transition-state theory on optB88-vdW//r2SCAN+rVV10 (no better than guessing on published processes) predicts that the initial uptake of tetrakis(dimethylamido)hafnium after the inhibitor acetic acid (100 Pa; a layer with a one-molecule gap in each cell wherever it stays) on adsorbate-free W(110) paired with beta-Si₃N₄(0001) having 6.0 OH and 6.0 NH per square nanometre (at 10 Pa precursor) (remark: r2SCAN+rVV10 missed its lab check on sticking probabilities; first steps on ideal surfaces, not a film's selectivity; the slab has a lower form; this approach missed its lab check on selectivity; uptake on W(110) is rough) has a log10 of the uptake rate ratio, W(110) versus hydroxyl-terminated Si₃N₄, 150 °C of -28.1, a log10 of the uptake rate ratio, W(110) versus hydroxyl-terminated Si₃N₄, 250 °C of -24.8 and a log10 of the uptake rate ratio, W(110) versus hydroxyl-terminated Si₃N₄, 350 °C of -22.5.